Simulation summary

We ran r2SCAN on Fe6CoSi (space group R3m) (remark: 37% if the elements aren't told apart) and found that its Wulff area fraction of the main facet family is 21 %.